{"formula": "Al at the (10-12)[1-210] symmetric tilt grain boundary in hcp Ru", "case": "substituting for Ru, 5.84 solute atoms per nm²", "xc": "r²SCAN", "nearest-neighbor Al-Ru distance (shortest) [angstrom]": 2.54, "shortest Al–Al interatomic distance [angstrom]": 2.70, "Al solute Bader net charge [e]": 2.12, "normal expansion relative to the clean grain boundary [angstrom]": -0.10}
{"formula": "beta-silicon nitride", "case": "nearest-neighbor Ge_Si–V_Si pair, defect charge -2, at the N position coordinated by 3 silicon atoms at 1.73 Å", "xc": "r²SCAN", "remark": "such values missed their lab check", "initial-state N 1s core-level binding energy shift relative to the pristine crystal for an atom 3.1 Å from the defect center [eV]": -0.63, "initial-state contribution to the Si 2p XPS binding-energy shift from the pristine crystal, averaged over 2 atoms 3.3 Å from the defect centre [eV]": -1.90, "initial-state contribution to the N 1s XPS binding-energy shift from the pristine crystal, averaged over 2 atoms 3.4 Å from the defect centre [eV]": -0.91, "initial-state contribution to the Si 2p XPS binding-energy shift from the pristine crystal, averaged over 2 atoms 3.9 Å from the defect centre [eV]": -0.54, "initial-state contribution to the Si 2p XPS binding-energy shift from the pristine crystal, averaged over 2 atoms 4.3 Å from the defect centre [eV]": -1.90, "initial-state N 1s core-level binding energy shift relative to the pristine crystal for an atom 4.8 Å from the defect center [eV]": -1.30}
{"formula": "cleavage of the Ge–Si bond by aqueous HF2⁻ in the Ge(SiH3)(OH)2-SiH3 cluster model of SiGe", "case": "direct mechanism with no adduct intermediate, 4 additional explicit waters, etchant concentration 1 mol/L", "xc": "LC-ωPBE-D3(BJ)/SMD//B3LYP-D4", "remark": "this method missed its lab check", "ΔG of the reactant complex vs. separated reactants (25 °C) [kJ/mol]": 17.6, "relative Gibbs free energy of TS1 (Ge-F bond making, Ge-Si bond breaking, 25 °C, separated reactants = 0) [kJ/mol]": 148.5, "relative Gibbs energy ΔG of the intermediate (bond cleaved, incoming group bound to the central atom, 25 °C, separated reactants as zero) [kJ/mol]": 136.0, "ΔG(TS2, 2 H transfers) vs. separated reactants at 25 °C [kJ/mol]": 144.6, "product-complex free energy at 25 °C, referenced to the free reactants [kJ/mol]": -13.7}
{"formula": "gas-phase diatomic ICl dissociating to I + Cl", "xc": "PBE0-D3(BJ)//ωB97X-D3(BJ)", "remark": "not checked against measurements", "bond dissociation energy at 0 K [eV]": 2.12}
{"formula": "CHCHC adsorbed on the Rh(111) surface", "xc": "rev-vdW-DF2", "net charge of the adsorbed species by Bader analysis [e]": -0.47, "work-function difference between the surface with and without the adsorbate, one adsorbate per 1.01 nm² [eV]": -0.44, "highest harmonic vibrational frequency of the adsorbate [cm^-1]": 3023}
{"formula": "Ru2Si", "sg": "Pnma", "case": "0.2 at.% excess Si", "xc": "PBEsol + transition-state theory with r2SCAN vibrations", "remark": "the same calculation in r2SCAN missed its lab check on diffusion in compounds; a lower path may exist", "E_a(D_f.u., ∥ a, 300 °C) for net transport of whole formula units, non-tracer [eV]": 3.29, "lg(D_∥a/(cm²/s)) for net, non-tracer transport of complete formula units, T = 100 °C": -46.4, "lg(D_∥a/(cm²/s)) for net, non-tracer transport of complete formula units, T = 300 °C": -31.0, "lg(D_∥a/(cm²/s)) for net, non-tracer transport of complete formula units, T = 400 °C": -26.7}
{"formula": "methylated amorphous SiO2 (a model of SiOCH), with 2.8 Si-CH3 and 1.4 OH per nm²", "case": "Mo(C6H6)2 adsorbed, 1.45 nm² cell", "xc": "transition-state theory on HSE06-D3(BJ)//r2SCAN+rVV10", "remark": "not checked against measurements; a structure isn't fully relaxed; one patch of a glass that a learned potential made; the slab may have a lower form", "E_a(molecular desorption, 250 °C) in the Arrhenius rate law [eV]": 0.70, "150 °C rate constant for desorption as the intact molecule, as log10(k/s⁻¹)": 8.2, "250 °C rate constant for desorption as the intact molecule, as log10(k/s⁻¹)": 9.8, "350 °C rate constant for desorption as the intact molecule, as log10(k/s⁻¹)": 10.9, "450 °C rate constant for desorption as the intact molecule, as log10(k/s⁻¹)": 11.7}
{"formula": "tantalum disilicide (TaSi2)", "sg": "No. 180", "case": "Li_Si center, element-rich limits at μ_i = μ_i(pure element) or where a vacancy formation energy reaches zero, other compounds neglected", "xc": "RPBE on r2SCAN geometries", "remark": "not checked against measurements", "dissolution energy of Li from bulk Li (Ta-rich) [eV]": 0.07, "dissolution energy of Li from bulk Li (Si-rich) [eV]": 0.74}
{"formula": "gaseous IrI(CO)3", "case": "name: tricarbonyliodoiridium", "xc": "ωB97M-V//ωB97X-D3(BJ)", "spin multiplicity of the lowest electronic state": 1}
{"formula": "clean Al(111) surface", "case": "surface Al atom (bonded to H and 6 Al; 0.4 Å above the adsorbate-free surface's top heavy atom) beside reacted HCl (split into Cl (on Al) and H (on Al)), 0.91 nm⁻² coverage", "xc": "PBEsol ΔSCF on r2SCAN+rVV10 geometries", "remark": "its lab check passed, but had no case like this; other products may be lower", "aluminum 2p3/2 electron binding energy below the Fermi level after calibration against a single experimental peak [eV]": 72.46, "Al 2p3/2 core-level shift with respect to the substrate line [eV]": -0.18}
{"formula": "atomic F adsorbed on Al-terminated RuAl(100) precovered with 11.2 F per nm²", "case": "1.07 nm² cell", "xc": "r2SCAN+rVV10//rev-vdW-DF2", "remark": "the same calculation in rev-vdW-DF2 missed its lab check on clean surfaces; the surface itself rearranges; the layer rearranges into a higher form than its reference, and a lower one may exist", "E_ad (negative = bound) [eV]": -4.94, "change in adsorption energy relative to the clean surface (positive = weaker binding) [eV]": 0.78}
{"formula": "the gas-phase reaction Rh(dmap)3 → Rh(dmap)2 + dmap", "case": "dmap: 1-dimethylamino-2-propoxo", "xc": "PBE0-D3(BJ)", "Rh-O bond length to the leaving ligand in the reactant [angstrom]": 1.968, "Rh-N bond length to the leaving ligand in the reactant [angstrom]": 2.247, "sum of Wiberg-Mayer bond orders to the leaving ligand": 0.86, "q_Bader(LG), reactant (LG = leaving group) [e]": -0.41, "electronic dissociation energy to unrelaxed fragments [kJ/mol]": 409}
{"formula": "In-Ga-Zn oxide (amorphous, 2:1:1 metal atomic ratio)", "case": "In atom (neighbours O at 2.02, 2.10, 2.12, 2.14 and 2.17 Å; nearest metal Ga at 3.11 Å), melt-quench model no. 2, without defects", "xc": "r2SCAN ΔSCF", "remark": "not checked against measurements; a learned potential made the glass", "In 3d core-level shift (CLS) from the mean In binding energy in the pristine film [eV]": -0.22}
{"formula": "a shorted capacitor of wurtzite ZnO (0001) between Au(111) electrodes", "case": "8 cation planes thick, fcc Au strained to fit the film, abrupt single-domain model", "xc": "PBEsol on r2SCAN+rVV10 geometries", "remark": "the same calculation in HSE06 missed its lab check; an electrode reconstructed; carriers spilled into the film in r2SCAN+rVV10, so barriers and fields reflect a pinned band edge, not the interface", "electron injection barrier at the electrode from which the polarization points away [eV]": 0.18, "φ_Bn at the interface where P points from the film into the electrode [eV]": -0.26, "Schottky barrier for holes Φ_Bp (P away from the contact) [eV]": 0.53, "p-type SBH (polarization into the interface) [eV]": 0.98}
{"formula": "clean Mo(110) surface", "case": "Cl atom (bonded to 3 Mo of the surface) of the adsorbed product of the step TaCl5 → TaCl4* + Cl*, 0.89 nm⁻² coverage", "xc": "r2SCAN+rVV10", "remark": "the product may have lower forms", "shortest Cl–Mo_surf bond distance [angstrom]": 2.46, "maximum bond length r_max(Cl–Mo_surf) [angstrom]": 2.63, "vertical offset Δz from the highest non-H atom of the pre-adsorption surface [angstrom]": 1.9}
{"formula": "nonpolar layered hexagonal GaN in which the layers are held flat, calcium substitutes for 12.5% of the cations and 4.17% of the nitrogen sites are left empty to compensate", "case": "no applied stress, one SQS realization with cell contents Ga42Ca6N46", "xc": "HSE06 on r2SCAN+rVV10 geometries", "remark": "this method missed its lab check", "calculated energy band gap (counting any defect levels) [eV]": 1.1}
{"formula": "asymmetric (1 0 1)/(-5 -1 -2) interface between Os2Al3-type Ru2Al3 grains misoriented by 70°", "xc": "PBEsol + Landauer transport", "remark": "the same calculation in r2SCAN missed its lab check on pure metals' clean boundaries; a form of nearly equal energy has another resistance", "specific resistance [fΩ m²]": 2.81, "1 − T̄ for electrons incident from the (1 0 1) grain (T̄ = mean transmission probability) [%]": 57.5, "1 − T̄ for electrons incident from the (-5 -1 -2) grain (T̄ = mean transmission probability) [%]": 58.5, "Landauer conductance per unit cross-sectional area [×10¹⁵ S/m²]": 0.2060}
{"formula": "gas-phase reaction OsCp2 + NH3 → OsCp(NH2) + CpH", "xc": "transition-state theory on CCSD(T)//PBE0-D3(BJ)", "remark": "not checked against measurements; the saddle lies below the separated products; the barrier from the reactants' complex may be much higher", "base-10 logarithm of the per-molecule reaction rate in s⁻¹ at 200 °C and p(co-reactant) = 100 Pa": -21.9, "base-10 logarithm of the per-molecule reaction rate in s⁻¹ at 300 °C and p(co-reactant) = 100 Pa": -16.8, "base-10 logarithm of the per-molecule reaction rate in s⁻¹ at 400 °C and p(co-reactant) = 100 Pa": -13.8}
{"formula": "P at the coincidence heterointerface formed by Ta-terminated trigonal Ta2N(0001) and Cu(111)", "case": "substituting on the most open Cu site, one solute atom per 0.72 nm², matched at 13:9 surface cells, rotated by 13.9°, Ta2N strained by -1.2% and -1.2%", "xc": "r²SCAN", "remark": "not checked against measurements; an idealized interface, with no sites tried inside the Ta2N", "segregation energy from substitutional solution in bulk copper (negative when the solute is bound) [eV]": -0.54}
{"formula": "Ga2O3 in the amorphous state", "case": "Ga atom (bonded to 4 O at 1.86 to 1.88 Å), melt-quench model no. 1, without defects", "xc": "HSE06 on r2SCAN geometries", "remark": "such values missed their lab check; a learned potential made the glass", "⁷¹Ga quadrupolar coupling constant C_Q [MHz]": 19.5}
{"formula": "a-InGaZnO4 model prepared by cooling at 270 K/ps", "case": "Zn atom (bonded to 4 O; 3.84 Å from the defect) at an O vacancy (charge +2; the missing O was bonded to 2 In and 1 Zn; nearest metals Zn at 2.0 Å, In at 2.5 Å, In at 2.6 Å, Zn at 2.8 Å and Zn at 3.0 Å)", "xc": "r²SCAN", "remark": "not checked against measurements; a learned potential made the glass; includes a lasting rearrangement of the glass; without the cell's charged background, about 0.2 eV higher per unit of positive charge; with the core hole its sign may differ", "initial-state zinc 1s core-electron binding energy minus its mean value in the film without defects [eV]": 0.20, "initial-state ΔBE(Zn 1s) vs. the same atom without the defect [eV]": 0.13}
{"formula": "the gas-phase dissociation PbBr3 → PbBr2 + Br", "xc": "CCSD(T)//ωB97X-D3(BJ)", "remark": "not checked against measurements", "bond dissociation energy at 0 K [eV]": 0.74}
{"formula": "adsorbate-free Si(100) with buckled Si-Si dimers in a p(2×2) arrangement", "case": "Cl atom (bonded to Si of the surface) of the adsorbed product of the step MoO2Cl2 → MoO2Cl* + Cl*, 0.85 nm⁻² coverage", "xc": "r2SCAN ΔSCF on r2SCAN+rVV10 geometries", "remark": "not checked against measurements; the product may have lower forms; less sure, as electrons probably drifted into a level that the hole pulls down", "E_B(Cl 2p3/2) − E_B(Cl 2p3/2, Cl bonded to Mo in MoO2Cl2 gas) [eV]": -2.55, "Cl 2p3/2 final-state shift (screening part only) vs. Mo-bonded Cl in MoO2Cl2(g) [eV]": -1.74}
{"formula": "trigonal tellurium", "sg": "No. 152", "case": "Mg_i center", "xc": "HSE06", "remark": "a further charge may be stable; a lower state may be missing; this method missed its lab check", "max. stable charge state q [e]": 2, "lowest value of q among the stable charge states [e]": 0.00}